DFT results

Si₀.₅Ge₀.₅(100)-(2×1):H (one H per dimer atom), etch step (*GeH)(*Si)2SiF + HF(g) + H2O(g) → (*Si)2SiF2 + *GeH2 + H2O(g) (HF breaking the Si-Ge dimer bond, with H2O as the proton's relay), Si site, nearest neighbors before the step: F 1.62 Å, Si 2.35 Å, Si 2.36 Å, Ge 2.46 Å, bond broken: 2.46 Å, cell area: 1.22 nm² / HSE06-D3(BJ)//r2SCAN+rVV10 (remark: not checked against measurements; one random arrangement of the alloy) / co-adsorption energy of both molecules before reaction (negative if bound) -0.77 eV / reaction energy (from the separated reactants to the separated products) -1.33 eV / reaction energy (from the separated reactants to the adsorbed products, before desorption) -1.53 eV / desorption energy of the gaseous product 0.19 eV